K substituting for Ta in amorphous TaB2, mean over sites
functional: RPBE on r2SCAN geometries
remark: not checked against measurements; a learned potential made the glass; some hops differ from the host atom's; only 2 sites gave a value; sites were chosen for an easy hop of the host's atom
binding energy with an adjacent tantalum vacancy, positive when binding is favorable: 0.41 eV
vacancy-hop activation energy relative to Ta self-diffusion (migration barrier difference minus binding energy): -1.67 eV

W substituting for Ta in amorphous Ta39Al14N47, mean over sites
functional: r²SCAN
remark: not checked against measurements; a learned potential made the glass; sites were chosen for an easy hop of the host's atom
binding energy with an adjacent tantalum vacancy, positive when binding is favorable: -0.12 eV
migration barrier into a neighboring Ta vacancy: 1.51 eV
vacancy-hop activation energy relative to Ta self-diffusion (migration barrier difference minus binding energy): 0.17 eV

Pt substituting for Ta in amorphous Ta40W35Si25, mean over sites
functional: PBEsol on r2SCAN geometries
remark: not checked against measurements; a learned potential made the glass; only 2 sites gave a value; sites were chosen for an easy hop of the host's atom
binding energy with an adjacent tantalum vacancy, positive when binding is favorable: 0.06 eV
migration barrier into a neighboring Ta vacancy: 0.58 eV
vacancy-hop activation energy relative to Ta self-diffusion (migration barrier difference minus binding energy): -0.36 eV